Q: What does r2SCAN give for AlGaB3N5 (No. 160) (+1.5% biaxial strain in the (0001) plane)?
A: The strain-induced change in total energy is 6.828 meV/atom and the mean biaxial stress (tension positive) is 9.020 GPa.

Task: estimate the r2SCAN result for corundum-type gallium sesquioxide (+3% uniaxial strain along [1-100]).
Answer: strain-induced change in total energy 7.583 meV/atom and uniaxial stress σ (positive in tension) 8.204 GPa

Task: estimate the SevenNet-0 (machine-learned potential) result for zirconium orthogermanate (No. 65) (+1.6% biaxial strain in the (010) plane).
Answer: strain-induced change in total energy 9.638 meV/atom and mean biaxial stress (tension positive) 8.121 GPa

Task: estimate the PBEsol result for Pb3MgSe2Te2 (R3m) (+1% biaxial strain in the (10-10) plane).
Answer: strain-induced change in total energy 1.378 meV/atom and mean biaxial stress (tension positive) 0.758 GPa

Q: What does MACE-MPA-0 (machine-learned potential) give for Ga3NAs2 (No. 156) (-1.2% biaxial strain in the (10-10) plane)?
A: The strain-induced change in total energy is 1.760 meV/atom and the mean biaxial stress (tension positive) is -1.171 GPa.

Q: What does GFN1-xTB (tight binding) give for face-centered cubic platinum (+2% uniaxial strain along [111])?
A: The strain-induced change in total energy is -2.567 meV/atom and the uniaxial stress σ (positive in tension) is -1.724 GPa.

Task: estimate the MACE-MPA-0 (machine-learned potential) result for SnCd2SiAs4 (No. 121) (+3.6% uniaxial strain along [100], other dimensions held).
Answer: strain-induced change in total energy 6.790 meV/atom and uniaxial stress σ (positive in tension) 2.180 GPa

Task: estimate the PBEsol result for Ca4Po3Te (No. 221) (+3.6% biaxial strain in the (001) plane).
Answer: strain-induced change in total energy 21.94 meV/atom and mean biaxial stress (tension positive) 2.693 GPa

Q: What does PET-OMAD-S (machine-learned potential) give for Be2Sn2PAs3 (C2) (-1.5% biaxial strain in the (001) plane)?
A: The strain-induced change in total energy is 3.854 meV/atom and the mean biaxial stress (tension positive) is -1.935 GPa.

Q: What does WC give for HgCu2SiSTe2Se (No. 8) (+1.2% shear strain between [001] and [010])?
A: The strain-induced change in total energy is 0.263 meV/atom and the shear stress τ is 0.282 GPa.

Q: What does PET-OMat-S (machine-learned potential) give for SnZnCu2SeTe3 (No. 8) (+3% biaxial strain in the (001) plane, other dimensions held)?
A: The strain-induced change in total energy is 15.35 meV/atom and the mean biaxial stress (tension positive) is 2.728 GPa.

Task: estimate the PBEsol result for Zn6S5Te (Cm) (+2% uniaxial strain along [010], other dimensions held).
Answer: strain-induced change in total energy 3.067 meV/atom and uniaxial stress σ (positive in tension) 2.355 GPa

Q: What does GFN1-xTB (tight binding) give for white tin (elemental tin) (-2.4% uniaxial strain along [100]) (remark: doubtful)?
A: The strain-induced change in total energy is -125.9 meV/atom and the uniaxial stress σ (positive in tension) is 9.434 GPa.

Q: What does CHGNet 0.3.0 (machine-learned potential) give for PdPtNi2V2 (No. 25) (-0.5% biaxial strain in the (100) plane)?
A: The strain-induced change in total energy is 0.421 meV/atom and the mean biaxial stress (tension positive) is -0.999 GPa.

Task: estimate the MACE-MPA-0 (machine-learned potential) result for SnSr4Te5 (No. 139) (+0.75% uniaxial strain along [001]).
Answer: strain-induced change in total energy 0.523 meV/atom and uniaxial stress σ (positive in tension) 0.597 GPa

Q: What does PBEsol give for AgCuHgGeSe4 (I-4) (+1% biaxial strain in the (100) plane)?
A: The strain-induced change in total energy is 0.770 meV/atom and the mean biaxial stress (tension positive) is 0.523 GPa.

Q: What does PET-OMAD-S (machine-learned potential) give for Y2CN2O2 (P-3m1) (+3% biaxial strain in the (0001) plane)?
A: The strain-induced change in total energy is 15.34 meV/atom and the mean biaxial stress (tension positive) is 5.790 GPa.

Task: estimate the PBEsol result for AlB3N4 (No. 215) (-1.5% uniaxial strain along [111]).
Answer: strain-induced change in total energy 3.465 meV/atom and uniaxial stress σ (positive in tension) -10.41 GPa

Task: estimate the LDA result for SnCdMgS3 (No. 156) (+0.5% biaxial strain in the (11-20) plane).
Answer: strain-induced change in total energy 0.378 meV/atom and mean biaxial stress (tension positive) 0.649 GPa

Q: What does PET-MAD-S 1.6 (machine-learned potential) give for HgTe (F-43m) (-1.5% uniaxial strain along [110])?
A: The strain-induced change in total energy is 0.802 meV/atom and the uniaxial stress σ (positive in tension) is -0.477 GPa.

Task: estimate the r2SCAN result for SrZrSO6 (P312) (+2.4% shear strain between [11-20] and [0001]).
Answer: strain-induced change in total energy 0.938 meV/atom and shear stress τ 0.942 GPa

Task: estimate the r2SCAN+rVV10 result for AgCu3Ba2O4 (No. 12) (+1% uniaxial strain along [010]).
Answer: strain-induced change in total energy 0.433 meV/atom and uniaxial stress σ (positive in tension) 0.833 GPa

Task: estimate the TM result for 2H-YCuO2 (P63/mmc) (+1% biaxial strain in the (0001) plane).
Answer: strain-induced change in total energy 1.313 meV/atom and mean biaxial stress (tension positive) 1.739 GPa

Q: What does r2SCAN give for Ca5Se4Te (I4/m) (-2% biaxial strain in the (001) plane)?
A: The strain-induced change in total energy is 9.035 meV/atom and the mean biaxial stress (tension positive) is -2.781 GPa.